DFT results

According to DFT-PBE, a (101̄0)-oriented surface of hexagonal Re2 Y1 (space group P6₃/mmc, No. 194) (9.4-Å-thick slab) has a vacuum work function of 3.12 eV. At the DFT-PBEsol level, Na3Y3Se2S4 (space group P-1) shows a static dielectric constant κ of 13.7. According to DFT-PBE, a (112̄0)-oriented surface of trigonal C2 Nb3 V1 (space group P3m1, No. 156) (7.7-Å-thick slab) has a mean NN distance of 2.075 Å, a height difference between the highest and lowest nuclei in the film of 6.175 Å and a minimum distance between any two atoms of 1.963 Å. At the PET-MAD-S 1.6 (machine-learned potential) level, a (101̄0)-oriented surface of 2H-gallium antimonide (7.5-Å-thick slab) shows a surface energy σ of 0.49 J m⁻². According to DFT-PBE, the (11-20) surface of Cd2SeTe (space group P3m1) (8.9 Å film) has a valence band maximum below the vacuum level of 5.56 eV. According to DFT-PBE, a (010)-oriented surface of gudmundite (FeSbS) (11.7-Å-thick slab) (remark: doubtful: it includes the strain energy of another functional's geometry) has a surface energy σ of 0.94 J m⁻². At the DFT-PBEsol level, a (112̄0)-oriented surface of trigonal C2 Si1 V1 (space group P3m1, No. 156) (6.2-Å-thick slab) shows a mean NN distance of 1.847 Å, a height difference between the highest and lowest nuclei in the film of 4.832 Å and a minimum distance between any two atoms of 1.795 Å. At the DFT-PBE level, triclinic Al1 As2 Ga2 Sb1 (space group P1, No. 1) shows a unit-cell edge length a of 4.179 Å, a b lattice parameter of 7.227 Å and a lattice constant c of 11.02 Å. According to RPBE, rhombohedral Ge7 Si4 Sn3 (space group R3m, No. 160) has a formation enthalpy of 0.10 eV/atom. According to DFT-PBE, Bi substituting for Nb (next to 6 N) in Ta2Nb2CN3 (space group P3m1) (25% Bi) has a unit-cell edge length a of 3.028 Å, a lattice constant c of 11.97 Å, an average nearest-neighbor distance at the 6-coordinate dopant site of 2.774 Å and a relative variation of the volume per atom of 7.172 %. At the DFT (LDA) level, the (11-20) surface of BePdF6 (space group R-3) (12.0 Å film) shows a valence band maximum below the vacuum level of 9.42 eV. According to HSEsol, Ga4B2Sb5P (space group P1) (remark: doubtful: it includes the strain energy of another functional's geometry) has a mixing energy relative to Ga₂BP₃ and Ga₂BSb₃ in the Cc structure of 46.04 meV atom⁻¹. At the DFT-PBEsol level, monoclinic Al3 N7 Sc4 (space group C2/m, No. 12) shows an orientationally averaged effective hole mass (harmonic average) of 0.439 m0. According to DFT (LDA), a (001)-oriented surface of rutile hafnium oxide (11.2-Å-thick slab) has an electron affinity of 2.40 eV. When HfO2 (phase not stated) is measured, the electron affinity is 2.7 eV. According to DFT (LDA), a (001)-oriented surface of orthorhombic ZrSi₂ (zirconium disilicide) (space group Cmcm, No. 63) (5.5-Å-thick slab) has an average DOS within approximately ±0.2 eV of the Fermi level of 0.531 states/eV per atom. At the WC level, a (100)-oriented film of Ta1 W1 (thickness ≈ 11 Å) shows an average DOS within approximately ±0.2 eV of the Fermi level of 1.070 states/eV per atom.